crystal	symmetry	case	method	remark	result	experiment
α-Al2O3	R-3c	C on O's site next to a vacancy of O, in its lowest form at each charge	HSE06	its two charges lie on unlike sites or axes; not checked against measurements	(2+/+) thermodynamic transition level above the valence band edge 2.87 eV; linear pressure coefficient of ε(+2/+1) − E_VBM 21 meV/GPa; linear pressure coefficient of E_CBM − ε(+2/+1) 31 meV/GPa	-
4H-carborundum	-	Co at an interstitial site	HSE06	a lower state may be missing; less sure for a partly filled d or f shell; the host's gap may be too narrow; this method missed its lab check	(+/-) thermodynamic transition level above the valence band edge 2.03 eV; (+/-) thermodynamic transition level below the conduction band edge 1.11 eV	-
ferroelectric orthorhombic zirconium(IV) oxide	-	Pd incorporated on the Zr sublattice	HSE06	less sure for a partly filled d or f shell; a charge may not be stable; the carriers may be the host's own; the host's gap may be too narrow	(2+/+) thermodynamic transition level above the valence band edge 0.80 eV; (2+/+) thermodynamic transition level below the conduction band edge 4.73 eV	-
V atom in place of W in an isolated WS2 monolayer (2H polytype) with both in-plane lattice constants expanded by 4%	-	-	rev-vdW-DF2	depends on the cell's size; such values missed their lab check	(+/0) thermodynamic transition level above the valence band edge -0.27 eV; (+/0) thermodynamic transition level below the conduction band edge 1.28 eV; ε(+1/0) − E_vac -6.01 eV	-
ordered Hf0.5Zr0.5O2	Cmmm, No. 65	Bi incorporated on the Zr sublattice	G0W0 from r2SCAN + r2SCAN relaxation energies	spin-orbit coupling matters here, and is left out; the host's gap may be too narrow; not converged with the cell's size; not checked against measurements	(+/-) thermodynamic transition level above the valence band edge 1.99 eV	-
periclase (magnesium monoxide)	-	Pt incorporated on the Mg sublattice, in its lowest form at each charge	HSE06	not checked against measurements	(2+/+) thermodynamic transition level above the valence band edge 2.73 eV; linear pressure coefficient of ε(+2/+1) − E_VBM 1 meV/GPa; linear pressure coefficient of E_CBM − ε(+2/+1) 63 meV/GPa	-
β-trisilicon tetranitride	P6_3/m, No. 176	P incorporated on the Si sublattice, in its lowest form at each charge	HSE06	not checked against measurements	(+/-) thermodynamic transition level above the valence band edge 4.02 eV; linear pressure coefficient of ε(+1/-1) − E_VBM 16 meV/GPa; linear pressure coefficient of E_CBM − ε(+1/-1) -2 meV/GPa	-
H_i (intralayer) in free-standing monolayer 2H-MoS2	-	-	r2SCAN+rVV10+SOC	the same atoms are lower as another defect; such values missed their lab check	(+/0) thermodynamic transition level above the valence band edge 1.18 eV; (+/0) thermodynamic transition level below the conduction band edge 0.55 eV; ε(+1/0) − E_vac -4.94 eV	-
monoclinic hafnium(IV) oxide	P2_1/c, No. 14	Li at an interstitial site	DD-RSH-CAM	a lower state may be missing; the carriers may be the host's own; this method missed its lab check	(+/0) thermodynamic transition level above the valence band edge 6.21 eV; (+/0) thermodynamic transition level below the conduction band edge 0.57 eV	-
diamond cubic elemental silicon	Fd-3m, No. 227	Re at an interstitial site, net spin 1 μB at charge 0 and 2 μB at charge -1	HISS	the spin is unsure; this method missed its lab check	(0/-) thermodynamic transition level above the valence band edge 1.36 eV; (0/-) thermodynamic transition level below the conduction band edge 0.06 eV	Si (Fd-3m): defect level below the conduction band 0.07 eV (for Re, acceptor, probably interstitial)
2H-WSe2	P63/mmc	F on Se's site	HSE06	a charge may not be stable; this method missed its lab check	(0/-) thermodynamic transition level above the valence band edge 1.41 eV; (0/-) thermodynamic transition level below the conduction band edge 0.11 eV	-
magnesium interstitial in amorphous SiO2	-	mean over cells' lowest sites	HSE06 on r2SCAN geometries	not checked against measurements; a learned potential made the glass	(2+/0) thermodynamic transition level above the valence band edge 4.31 eV	-
IGZO	R3m, No. 160	P incorporated on the O sublattice, on the 3a site with 3 Ga neighbours at a mean 1.91 Å	DD-RSH-CAM	an unsure finite-size correction; the host's gap may be too wide; this method missed its lab check	(5+/+) thermodynamic transition level above the valence band edge 3.06 eV; (5+/+) thermodynamic transition level below the conduction band edge 1.40 eV	-
extra Cu atom in organosilicate glass (SiCOH) with one methyl group to each Si	-	mean over cells' lowest sites	DD-PBE0 on r2SCAN geometries	not checked against measurements; the glass is a bond-switching model	(2+/+) thermodynamic transition level above the valence band edge 2.16 eV; (+/-) thermodynamic transition level above the valence band edge 6.31 eV	-
B4 zinc monoxide	-	Cr incorporated on the Zn sublattice	DD-RSH-CAM	not converged with the cell's size; less sure for a partly filled d or f shell; the host's gap may be too wide; this method missed its lab check	(3+/2+) thermodynamic transition level above the valence band edge 0.40 eV; (3+/2+) thermodynamic transition level below the conduction band edge 3.54 eV	-
cubic scandium sesquioxide	-	Sb incorporated on the Sc sublattice, on the 8a site with 6 O neighbours at a mean 2.12 Å	HSE06	the host's gap may be too narrow	(2+/0) thermodynamic transition level above the valence band edge 3.49 eV; (2+/0) thermodynamic transition level below the conduction band edge 2.23 eV	-